| Compound | Space group | System | Method | Remark | Result |
|---|---|---|---|---|---|
| LaLuCu2O2Se2 | P4mm | -2.4% axial strain along [100] at fixed cross-section | r2SCAN+D4 | - | lowest optical phonon at the zone centre (negative if imaginary) 56.64 cm⁻¹; mean electronic relative permittivity 7.352; long-wavelength refractive index (mean over directions) 2.712 |
| PtNi4 | I4/m | -4.5% strain applied along the [110] axis | SevenNet-0 (machine-learned potential) | - | lowest optical phonon at the zone centre (negative if imaginary) 131.8 cm⁻¹ |
| Pt2AgAu5 | I4/mmm | -2% strain applied along the [110] axis | r²SCAN | - | mean transverse strain 0.932 % |
| MnCo | Pm-3m | +2.4% (110) biaxial strain | r²SCAN | without LO-TO splitting | top optical phonon 280 cm⁻¹ |
| ordered In0.75Ga0.25P | Pmm2 | - | r²SCAN | - | volume 24.3 Å³ per atom |
| Ti6PdIn | Pm-3 | - | rVV10 | - | volume 17.2 Å³ per atom |
| Cu3AsSe4 | P-43m | - | r²SCAN | - | volume 21.4 Å³ per atom |
| ZrNbV2N4 | Pmm2 | - | PET-OMat-S (machine-learned potential) | without LO-TO splitting | top optical phonon 654 cm⁻¹ |
| Sc2GeS4 | R-3m | - | rVV10 | without LO-TO splitting | top optical phonon 347 cm⁻¹ |
| K3Sc3Se2STe3 | Cm | +1.6% axial strain along [100] at fixed cross-section | PET-OMat-S (machine-learned potential) | - | energy relative to the unstrained cell 1.514 meV/atom; uniaxial stress, positive in tension 1.031 GPa |
| Hf3NbCN3 | P3m1 | - | GGA-PBEsol | without LO-TO splitting | top optical phonon 706 cm⁻¹ |
| BAl2As2Sb | Pm | - | GGA-PBEsol | - | energy of formation -0.10 eV per atom |
| Ti3N | R-3c | - | GGA-PBEsol | - | elastic constant C33 290.5 GPa; elastic constant C44 88.82 GPa; Poisson's ratio (Hill average) 0.281; longitudinal speed of sound in a polycrystal 7.597 km/s; transverse speed of sound in a polycrystal 4.190 km/s; elastic Debye temperature 584.9 K |
| CsRbLi4Br6 | C2/m | lattice fixed to that of CsRbLi4Cl6 | DD-RSH-CAM | - | computed smallest direct gap 7.510 eV |
| BaMgS2O8 | R-3 | -1.2% (10-10) biaxial strain | GGA-PBEsol | - | energy relative to the unstrained cell 1.224 meV/atom; mean in-plane stress, positive in tension -1.322 GPa |
| CdNbCu4 | F-43m | - | PBEsol+SOC | - | density of states within about 0.2 eV of the Fermi level 0.917 states/eV per atom |